First-principles data

Compound & Space group & Case & Theory & Result \\
\hline
tetragonal Ge2 Si1 & I-4m2, no. 119 & (110) in-plane biaxial strain of +1% & GFN1-xTB (tight binding) & computed minimum direct band gap 0.386 eV \\
hexagonal Au1 Li2 P1 & P63/mmc, no. 194 & (0001) in-plane biaxial strain of +2.4% & PBE & computed band gap 0.00 eV \\
CsO3Br & R3m & - & HSE06 & computed minimum direct band gap 5.373 eV \\
Rb2CuBiCl6 & P4/mmm & - & PBE & mass per unit volume 3.576 g cm⁻³; average distance from each atom to its closest neighbor 2.777 Å; lattice constant a 5.391 Å; lattice constant c 10.48 Å; avg. NN distance at the Cu site (6 neighbors) 2.635 Å \\